Q: What does r2SCAN with HSE06 band edges give for F incorporated on the O sublattice in Bi$_2$(SeO$_3$)$_2$(SeO$_4$) (C2/c, no. 15) (8f site at (0.21, 0.4, 0.02))?
A: The E$_{ZPL}$ (electron capture, initial charge +1) is 2.66 eV, the relaxation energy E$_{rel}$ (electron capture, initial charge +1) is 1.88 eV, the average phonon energy for electron capture in charge state +1 is 40 meV, the lower bound to the Huang-Rhys S factor for electron capture at a centre in charge state +1 is 47.7 and the classical barrier for electron capture by multiphonon emission at a center of charge +1 is 0.08 eV.